Computed values

GGA-PBEsol predicts that the (11-20) surface plane of hexagonal PtSrSb (P-6m2, No. 187) (film 6.8 angstroms in thickness) has an electron work function of 3.82 eV.
HSE gives the (010) surface plane of orthorhombic Cu3AgRu2 (Amm2, No. 38) (film 6.3 angstroms in thickness) an electron work function of 4.49 eV.
HSE gives a (10-10) film of Fe6Co5Ni (about 10 Å thick ({211} on the underlying cubic axes)) an electron work function of 4.03 eV.
vdW-DF3-opt2 gives the (110) surface of Ti3Sn (Cmcm) (15.0 Å film) an electron work function of 4.71 eV.